First-principles data

Task: estimate the optB88-vdW//rev-vdW-DF2 result for the dissociation step *CCHCCHC → *CCHC + *CHC on O/Ru(0001) with 9.8 O atoms per nm² already on the surface (A = 1.02 nm²) (remark: not checked against measurements; the layer rearranges into a higher form than its reference, and a lower one may exist).
Answer: reaction energy (each species adsorbed separately) 0.67 eV

Q: What does optB88-vdW//r²SCAN+rVV10 give for the reaction Si(nPr)(OMe)3 → SiC5H13O2* + CH2O* + H* (in which further bonds part too; Si(nPr)(OMe)3 = trimethoxy(propyl)silane) on bare Mo(110) (1.12 nm² cell) (remark: not checked against measurements; other bonds change too)?
A: The reaction energy (from the separated reactants to the adsorbed products, with the surface annealed) is -2.95 eV.